MnCoP [P6̄2m, no. 189] / DFT (PBEsol) / mean density of states in a window of roughly ±0.2 eV centred on EF 0.601 states/eV per atom / maximum local spin moment 2.606 μ_B
Sb₂Se₃ [Pnma, no. 62], +2% biaxial strain in (100), no Poisson relaxation / PBE0@PBE / calculated minimum direct band gap 1.940 eV; vs experimental value: unstrained Sb2Se3 (Pnma): smallest direct gap 1.22 eV
LiSrLaZr3O9 [P3m1] / DFT (PBE) / volume 14.5 Å3/atom
FePtNi [P3m1, no. 156] / DFT (PBE) / volume 13.1 Å3/atom